According to ωB97M-V//r2SCAN+rVV10, the reaction O-[C4H12NSi]* + Zr(NMe2)4 → O-Zr(NMe2)3* + [C4H12NSi]NMe2 (Zr(NMe2)4 = tetrakis(dimethylamido)zirconium) at a full inhibitor layer of bis(dimethylamino)dimethylsilane (bound by SiMe2(NMe2)2 + H* → SiC4H12N* + C2H7N; 2.1 per nm²) on amorphous SiO2 with 4.1 OH per nm² (1.45 nm² cell) (remark: not checked against measurements; an unconfirmed saddle; one patch of a glass that a learned potential made; the slab has a lower form) has a TS energy relative to separated reactants of 0.85 eV and an activation barrier from the adsorbed state of 1.66 eV.
At the LAK + defect scattering theory level, Rh on Si's site in RhSi (P213) (remark: not checked against measurements; only the initial slope, as a whole at.% may add far less) shows a residual resistivity increase per at.% of defects, dilute limit of 581 μΩ cm per at.%.
According to r2SCAN+rVV10, wurtzite-structure AlN containing 6.25 at.% zinc and 2.08 at.% molybdenum relative to total cations (fully relaxed, one Al44Zn3MoN48 SQS, uniform switching through the layered hexagonal (P6_3/mmc) structure) (remark: not checked against measurements) has a ferroelectric switching barrier of 207.7 meV per formula unit, an end-point energy difference of the switching path (final minus initial) at fixed dopant arrangement of -5.6 meV per formula unit and a Ps = ΔP/2 along the c axis of 133.3 μC cm⁻².
According to optB88-vdW//rev-vdW-DF2, the reaction NiCp(NO)(g) + 2 SiH4(g) → NiSi2(s) + 1/3 CpH(g) + 2/3 C2H2(g) + HCN(g) + CO(g) + 13/3 H2(g) (remark: this method missed its lab check, putting depositions too far uphill) has an electronic energy of reaction of 0.43 eV, a reaction free energy at 200 °C with each gas at 1 bar of -2.65 eV, a reaction free energy at 300 °C with each gas at 1 bar of -3.21 eV and a reaction free energy at 400 °C with each gas at 1 bar of -3.79 eV.